Computed values

Q: What does WC give for the (100) surface of Cs4RhO4 (space group I4/m) (4.3 Å film) (remark: not the ground state)?
A: The largest spin moment on one atom is 1.484 μB.